First-principles data

Formula & Symmetry & System & Theory & Remark & Result & measured \\
\hline
rhombohedral barium titanate & R3m & - & DFT (r2SCAN) & - & calculated band gap 2.9 eV & BaTiO3 (P4mm): band gap 3.25 eV \\
TaNb3O8 & Cmmm & - & DFT-PBEsol & - & energy of formation -2.6 eV per atom & - \\
NaO3Cl & P21/m & (001) face, 6.2 Å slab & HSE06@PBE & - & electron affinity 1.0 eV & - \\
covellite CuS & P63/mmc & neutral S vacancy (4-fold site), 36-atom cell & DFT (r2SCAN) & - & density of states within about 0.4 eV of the Fermi level 0.389 states/eV per atom & - \\
MgZn2O3 & Cm & - & DFT-PBEsol & - & volume 12 Å³ per atom & - \\
WMoSi4 & P21/m & neutral O interstitial, 24-atom cell, from the pure elements & DFT-PBE & - & defect formation energy 1.7 eV & - \\
Pt2GeSi & Pmma & (100) face, 7.5 Å slab & DFT-PBE & - & density of states within about 0.2 eV of the Fermi level 0.286 states/eV per atom & - \\
Ni2MnFe & P4/mmm & - & WC & - & density of states within about 0.2 eV of the Fermi level 0.810 states/eV per atom; mean Fermi velocity 3.289 10⁵ m/s; spin polarisation near the Fermi level -34.64 %; largest spin moment on one atom 3.249 μB & - \\
In3GaO6 & R3 & - & revPBE & doubtful: it includes the strain energy of another functional's geometry & energy of mixing from Ga2O3 and In2O3 in the R-3c structure 20.19 meV/atom & - \\
TaW2N3 & R32 & substitutional Bi impurity at the Ta site, +2% biaxial strain in the (0001) plane, 1/4 doping & rev-vdW-DF2 & doubtful: it includes the strain energy of another functional's geometry & substitution energy 6.1 eV & - \\
Ir3RuRh6Ni2Al12 & Fmm2 & - & DFT (r2SCAN) & - & density of states within about 0.4 eV of the Fermi level 0.303 states/eV per atom; energy of mixing from Ru2Rh3NiAl6 and Ir2Rh3NiAl6 in the Pmmm structure -9.778 meV/atom & - \\
Y2Si3N4O3 & P-421m & (100) face, 7.6 Å slab & HSE06@PBE & - & calculated band gap 2.7 eV & - \\
stishovite (silica) & P42/mnm & (001) face, 8.1 Å slab & DFT-PBEsol & - & electron affinity 4.7 eV & SiO2 (amorphous): electron affinity 0.9 eV (300 K, approximate) \\
Sc3YAl2N6 & Cm & substitutional C impurity at the N site (site 6 of 6), doped with 16.7% carbon & DFT (r2SCAN) & - & net spin moment of the cell 1 μB; largest spin moment on one atom 0.338 μB & - \\
2H-tungsten ditelluride & - & - & optB88-vdW & - & calculated band gap 0.9 eV & WTe2 (1T', 6-layer polytype): band gap 0.06 eV (quantum spin Hall monolayer on bilayer graphene/6H-SiC, ARPES) \\
YSc2InN4 & I-4m2 & substitutional C impurity at the N site (next to 1 In, 3 Sc and 2 Y), 1 out of 16 & DFT-PBE & - & substitution energy 3.5 eV & - \\